1. Ba3SiSeS3O (R3m): WC (remark: doubtful: it includes the strain energy of another functional's geometry) energy of mixing from Ba3SiS4O and Ba3SiSe4O in the R3m structure -4.866 meV/atom